Computed values

a-HfO2 slab with 6.7 surface OH per nm², reaction [C6H6N]* + GaCl3 → Cl* + [C6H6N]GaCl2 at a full inhibitor layer of aniline (bound by aniline + OH* → C6H6N* + H2O; 4.2 per nm²), 1.19 nm² periodic slab model | HSE06-D3(BJ)//r2SCAN+rVV10 (remark: not checked against measurements; from a constrained structure, not a true saddle; one patch of a glass that a learned potential made; the top may be a constrained point on the way into the layer) | transition-state energy (relative to the separated reactants): -0.15 eV
bare W(110), reaction Hf(NMe2)4 → C8H23HfN4* + H* (by C-H scission; Hf(NMe2)4 = tetrakis(dimethylamido)hafnium) at a full inhibitor layer of butanethiol (bound by BuSH → C4H9S* + ½ H2; 6.1 per nm²), less one molecule per cell,, 1.48 nm² cell | rev-vdW-DF2//r2SCAN+rVV10 (remark: not checked against measurements; a higher saddle may lie on the way; an unconfirmed saddle; the reference layer relaxed to a lower form) | transition-state energy (relative to the separated reactants): 2.52 eV | activation barrier (from the adsorbed state): 3.09 eV | shift of the transition-state energy by the inhibitor (inhibited less uninhibited surface, each at its best site): 5.56 eV